Computed values

According to r2SCAN on HSE06 geometries, Cu on Si's site in alpha-quartz SiO2 (P3221) (charge -2, spin 1/2, about C2 symmetry, nucleus: O with 2 Si at 1.59 to 1.64 Å, 4.37 Å from the atom with the most spin, mean of 2 alike) (remark: in a test radical the isotropic part was over 25% off the all-electron value) has an isotropic part of the ¹⁷O hyperfine tensor of -3.30 MHz and an anisotropic part b of the ¹⁷O hyperfine interaction (A∥ = a_iso + 2b) of -0.45 MHz. According to DD-PBE0 on HSE06 geometries, Ni substituting for Hf in monoclinic hafnium(IV) oxide (P21/c) (charge 0, spin 1, about C1 symmetry, nucleus: O with 1 Ni at 2.08 Å and 3 Hf at 2.09 to 2.20 Å, 2.08 Å from the atom with the most spin) (remark: the ground state is unsure) has an isotropic part of the ¹⁷O hyperfine tensor of -27.3 MHz, an anisotropic part b of the ¹⁷O hyperfine interaction (A∥ = a_iso + 2b) of -6.49 MHz, an electric quadrupole interaction constant eQV_zz/h of O-17 of -1.87 MHz and an integrated spin magnetization in the atom's Voronoi volume of 0.074 electrons.